Computed values

At the BEEF-vdW level, NaLiO (Cmmm) (remark: doubtful: the cell and its end members may not have kept one structure) shows an energy of mixing from Li2O and Na2O in the P42/mnm structure of 40.07 meV/atom.